Simulation summary

NiY2N2 (I4/mmm)
functional: DFT (PBEsol)
remark: doubtful
Drude plasma energy (mean over directions): 1.974 eV
Drude plasma energy (in the basal plane): 1.560 eV
Drude plasma energy (along c): 2.614 eV
resistivity times mean free path, ρλ (mean over directions): 45.73 10⁻¹⁶ Ω m²
resistivity times mean free path, ρλ (along c): 26.83 10⁻¹⁶ Ω m²

Al5Cu (C2/m)
functional: DFT (r2SCAN)
remark: doubtful
Drude plasma energy (mean over directions): 9.717 eV

Pd3Rh (I4/mmm), lattice parameters set to RhCu3 values
functional: DFT (r2SCAN)
remark: doubtful
Drude plasma energy (mean over directions): 7.059 eV
Drude plasma energy (in the basal plane): 7.502 eV
Drude plasma energy (along c): 6.076 eV

AuRu2Sc3 (P4/mmm)
functional: DFT (r2SCAN)
remark: doubtful
Drude plasma energy (mean over directions): 4.388 eV
Drude plasma energy (in the basal plane): 4.248 eV

SnRhSr (P4/nmm)
functional: DFT (r2SCAN)
Drude plasma energy (mean over directions): 3.352 eV
Drude plasma energy (in the basal plane): 3.489 eV
Drude plasma energy (along c): 3.061 eV
resistivity times mean free path, ρλ (mean over directions): 19.09 10⁻¹⁶ Ω m²
resistivity times mean free path, ρλ (in the basal plane): 17.04 10⁻¹⁶ Ω m²
resistivity times mean free path, ρλ (along c): 25.16 10⁻¹⁶ Ω m²

AgCd5 (P-6m2), lattice parameters set to Au5Ag values
functional: DFT (PBEsol)
Drude plasma energy (mean over directions): 7.646 eV
Drude plasma energy (in the basal plane): 7.192 eV
Drude plasma energy (along c): 8.483 eV
resistivity times mean free path, ρλ (mean over directions): 11.39 10⁻¹⁶ Ω m²
resistivity times mean free path, ρλ (in the basal plane): 11.99 10⁻¹⁶ Ω m²
resistivity times mean free path, ρλ (along c): 10.36 10⁻¹⁶ Ω m²

In4CuPd (I422)
functional: DFT (r2SCAN)
Drude plasma energy (mean over directions): 7.537 eV
Drude plasma energy (in the basal plane): 7.662 eV
Drude plasma energy (along c): 7.279 eV
resistivity times mean free path, ρλ (mean over directions): 9.741 10⁻¹⁶ Ω m²
resistivity times mean free path, ρλ (in the basal plane): 9.653 10⁻¹⁶ Ω m²
resistivity times mean free path, ρλ (along c): 9.921 10⁻¹⁶ Ω m²

KSnO3 (P4mm)
functional: DFT (PBEsol)
Drude plasma energy (mean over directions): 2.150 eV
Drude plasma energy (in the basal plane): 2.620 eV
Drude plasma energy (along c): 0.369 eV
resistivity times mean free path, ρλ (mean over directions): 20.02 10⁻¹⁶ Ω m²
resistivity times mean free path, ρλ (in the basal plane): 14.14 10⁻¹⁶ Ω m²
resistivity times mean free path, ρλ (along c): 119.3 10⁻¹⁶ Ω m²

Al3La (Pm-3m)
functional: DFT (PBEsol)
Drude plasma energy (mean over directions): 5.551 eV
resistivity times mean free path, ρλ (mean over directions): 13.21 10⁻¹⁶ Ω m²

ZnYP (P-6m2), lattice parameters set to YCuP values
functional: optPBE-vdW
remark: doubtful
Drude plasma energy (mean over directions): 1.775 eV
Drude plasma energy (in the basal plane): 1.895 eV
Drude plasma energy (along c): 1.507 eV
resistivity times mean free path, ρλ (along c): 85.50 10⁻¹⁶ Ω m²

AuPtNb2 (P4/mmm), lattice parameters set to Nb2PtNi values
functional: DFT (r2SCAN)
Drude plasma energy (mean over directions): 6.555 eV
Drude plasma energy (in the basal plane): 6.907 eV
Drude plasma energy (along c): 5.787 eV
resistivity times mean free path, ρλ (mean over directions): 8.091 10⁻¹⁶ Ω m²
resistivity times mean free path, ρλ (in the basal plane): 7.226 10⁻¹⁶ Ω m²
resistivity times mean free path, ρλ (along c): 10.64 10⁻¹⁶ Ω m²

Al3Cu2Rh (Cmmm)
functional: DFT (r2SCAN)
remark: doubtful
Drude plasma energy (mean over directions): 5.536 eV

Zn2CaGe2 (C2/m), lattice parameters set to SrZn2Ge2 values
functional: DFT (r2SCAN)
remark: doubtful
Drude plasma energy (mean over directions): 1.655 eV

InNi4Y (F-43m)
functional: DFT (PBEsol)
Drude plasma energy (mean over directions): 3.026 eV
resistivity times mean free path, ρλ (mean over directions): 14.68 10⁻¹⁶ Ω m²
Poisson's ratio (Hill average): 0.323
longitudinal speed of sound in a polycrystal: 5.186 km/s
transverse speed of sound in a polycrystal: 2.654 km/s
elastic Debye temperature: 367.5 K

Zr3HfO (Pm-3m)
functional: DFT (PBEsol)
Drude plasma energy (mean over directions): 4.751 eV
resistivity times mean free path, ρλ (mean over directions): 10.57 10⁻¹⁶ Ω m²
Poisson's ratio (Hill average): 0.281
longitudinal speed of sound in a polycrystal: 5.241 km/s
transverse speed of sound in a polycrystal: 2.894 km/s
elastic Debye temperature: 366.0 K

GaIn2Te2Se (P-3m1), biaxially strained by +3% in the (11-20) plane, cell otherwise fixed
functional: DFT (PBEsol)
Drude plasma energy (mean over directions): 5.967 eV
resistivity times mean free path, ρλ (mean over directions): 12.63 10⁻¹⁶ Ω m²
energy relative to the unstrained cell: 16.00 meV/atom
mean in-plane stress, positive in tension: 3.104 GPa

SnHf3C (Pm-3m)
functional: DFT (PBEsol)
Drude plasma energy (mean over directions): 3.574 eV
resistivity times mean free path, ρλ (mean over directions): 13.92 10⁻¹⁶ Ω m²
Poisson's ratio (Hill average): 0.415
longitudinal speed of sound in a polycrystal: 3.910 km/s
transverse speed of sound in a polycrystal: 1.488 km/s
elastic Debye temperature: 192.2 K

Al2Ir3Sc (P4/mmm)
functional: DFT (r2SCAN)
remark: doubtful
Drude plasma energy (mean over directions): 3.684 eV

In2Mg3 (P-3m1)
functional: DFT (r2SCAN)
Drude plasma energy (mean over directions): 5.589 eV
Drude plasma energy (in the basal plane): 5.229 eV
Drude plasma energy (along c): 6.247 eV
resistivity times mean free path, ρλ (mean over directions): 14.38 10⁻¹⁶ Ω m²
resistivity times mean free path, ρλ (in the basal plane): 15.49 10⁻¹⁶ Ω m²
resistivity times mean free path, ρλ (along c): 12.58 10⁻¹⁶ Ω m²

ordered ScSi1.5Ge0.5 (R-3m), lattice parameters set to Sc2Al3Ge values
functional: DFT (r2SCAN)
Drude plasma energy (mean over directions): 5.901 eV
Drude plasma energy (in the basal plane): 5.949 eV
Drude plasma energy (along c): 5.804 eV
resistivity times mean free path, ρλ (mean over directions): 7.270 10⁻¹⁶ Ω m²
resistivity times mean free path, ρλ (in the basal plane): 7.302 10⁻¹⁶ Ω m²
resistivity times mean free path, ρλ (along c): 7.206 10⁻¹⁶ Ω m²

ordered Zr2Se0.5S0.5 (P-6m2)
functional: DFT (r2SCAN)
Drude plasma energy (mean over directions): 2.273 eV
Drude plasma energy (in the basal plane): 2.307 eV
Drude plasma energy (along c): 2.205 eV
resistivity times mean free path, ρλ (mean over directions): 33.97 10⁻¹⁶ Ω m²
resistivity times mean free path, ρλ (in the basal plane): 31.80 10⁻¹⁶ Ω m²
resistivity times mean free path, ρλ (along c): 39.36 10⁻¹⁶ Ω m²

ScGa3Al2 (P-3m1)
functional: DFT (r2SCAN)
remark: doubtful
Drude plasma energy (mean over directions): 4.368 eV
Drude plasma energy (in the basal plane): 4.844 eV
resistivity times mean free path, ρλ (mean over directions): 24.72 10⁻¹⁶ Ω m²
resistivity times mean free path, ρλ (along c): 36.42 10⁻¹⁶ Ω m²

BaSi2 (P63mc)
functional: DFT (r2SCAN)
remark: doubtful: two programs disagree under PBEsol
Drude plasma energy (mean over directions): 1.742 eV

ZnSn2 (Fm-3m)
functional: r2SCAN+rVV10
Drude plasma energy (mean over directions): 7.521 eV
resistivity times mean free path, ρλ (mean over directions): 11.09 10⁻¹⁶ Ω m²